Computed values

Pb₂CdSnS₄ (P2/m) was studied in DFT-LDA (remark: doubtful: it includes the strain energy of another functional's geometry), where its formation energy per atom equals -0.55 eV per atom. Ti₄CO₂N (P4/mmm) (1/1 superlattice) was studied in rMS-RPBEl, where its formation energy per atom equals -1.76 eV per atom. Within HSE06 hybrid DFT, TiRh3 (Pm-3m) (remark: doubtful: it includes the strain energy of another functional's geometry) is found to have a formation energy per atom of -0.80 eV per atom. Within PET-OMat-S (machine-learned potential), MgPbBi₂ (P4/mmm) is found to have a formation energy per atom of 0.00 eV per atom. Y2BiO2 (I4/mmm) was studied in DFT (PBEsol), where its formation energy per atom equals -2.80 eV per atom. FeCoPd₃ (R3m) was studied in DFT (PBEsol), where its formation energy per atom equals 0.03 eV per atom. A two-dimensional structure of Sb₂S₂Te was studied in r²SCAN+rVV10, where its formation energy per atom equals -0.13 eV per atom. ScAuCd (P4/mmm) was studied in r2SCAN meta-GGA, where its formation energy per atom equals -0.54 eV per atom.